Simulation summary

Within HSE, ordered FrNaTe0.5Se0.5 [#74] (remark: doubtful: it includes the strain energy of another functional's geometry) is found to have an excess enthalpy over a mechanical mixture of P4/nmm FrNaTe and P4/nmm FrNaSe of 9.984 meV/atom.